Computed values

crystal; space group; theory; result
PbMgIn2Br6; R3; r2SCAN+rVV10; "m* of holes parallel to the (001) plane 4.4 m_0; c-axis hole effective mass 1.2 m_0"
CdF9K3Mn2; P-3m1; r2SCAN+U; "number of 2p electrons per fluorine atom in filled states 5.8; DOS-weighted average of E − E_VBM over occupied F 2p states -4.18 eV"
Cr4Ir5Rh4; I4/m; r2SCAN; "nearest-neighbour bond length d(Cr–Ir) 2.64 Å; nearest-neighbour bond length d(Rh–Ir) 2.67 Å"
FePd3Pt2; P21/m; r2SCAN; "nearest-neighbour bond length d(Fe–Pt) 2.66 Å; nearest-neighbour bond length d(Fe–Pd) 2.68 Å; Pd–Pd nearest-neighbor distance 2.68 Å"
H4K2Pt; P42/mnm; r2SCAN; "Bader volume averaged over K sites 22.4 Å³; Bader volume averaged over Pt sites 31.3 Å³; Bader volume averaged over H sites 11.2 Å³"
AuRhSc2; P4/mmm; r2SCAN; "ε″ (interband, 0.5 eV) 24; ε″ (interband, 0.75 eV) 19; ε″ (interband, 1 eV) 22; ε″ (interband, 1.25 eV) 11; ε″ (interband, 1.5 eV) 6.5; ε″ (interband, 2 eV) 7.2"
La3Rh2Si3; Cmcm; r2SCAN; "wavelength of the reflectance dip 450 nm; reflectivity at the dip wavelength 43 %"
CaBi2TiO6; R3; r2SCAN; "effective mass of electrons in the (001) plane 2.9 m_0; electron effective mass along c 1.8 m_0"